Within GGA-PBE, a neutral Ge interstitial in Sn2GeSiO8 (space group C2) (24-atom cell, from the pure elements) is found to have a formation enthalpy of 0.68 eV.
Al replacing Ru (Al_{Ru}) in RuIrO4 (space group P-42_1m, no. 113) (1 in 4) was studied in TPSS, where its N(E) within ~0.4 eV of EF equals 0.461 states/eV per atom.